{"formula": "K2TaNbO6 (potassium tantalum niobium oxide)", "sg": "Cm", "case": "ε = +2% along [001], all other strain components zero", "xc": "PBEsol", "lowest optical phonon at the zone centre (negative if imaginary) [cm⁻¹]": 74.36, "mean electronic relative permittivity": 5.321, "long-wavelength refractive index (mean over directions)": 2.307, "experiment": "KTa0.5Nb0.5O3 (alloy): refractive index 2.275 (film, at 488 nm)"}
{"formula": "ZrIrZn5 intermetallic", "sg": "P4/mmm", "xc": "PET-OMat-S (machine-learned potential)", "lowest optical phonon at the zone centre (negative if imaginary) [cm⁻¹]": 59.28}
{"formula": "Ag2Zn2AlGaTe6", "sg": "P1", "xc": "PBEsol", "lowest optical phonon at the zone centre (negative if imaginary) [cm⁻¹]": 32.31}
{"formula": "SrRh2O6 (strontium rhodium oxide)", "sg": "P-31m", "xc": "PBEsol", "lowest optical phonon at the zone centre (negative if imaginary) [cm⁻¹]": 115.1}
{"formula": "TaCu5 intermetallic", "sg": "C2/m", "xc": "PET-OMat-S (machine-learned potential)", "lowest optical phonon at the zone centre (negative if imaginary) [cm⁻¹]": 70.79}
{"formula": "Fe5Al3 intermetallic", "sg": "Cmmm", "xc": "LDA", "lowest optical phonon at the zone centre (negative if imaginary) [cm⁻¹]": 148.6}
{"formula": "PbSnZnTe3 (lead tin zinc telluride)", "sg": "I4mm", "xc": "SevenNet-0 (machine-learned potential)", "lowest optical phonon at the zone centre (negative if imaginary) [cm⁻¹]": -83.34}
{"formula": "InGa4AlP6 (indium gallium aluminum phosphide)", "sg": "Pmm2", "xc": "GFN1-xTB (tight binding)", "lowest optical phonon at the zone centre (negative if imaginary) [cm⁻¹]": 49.94}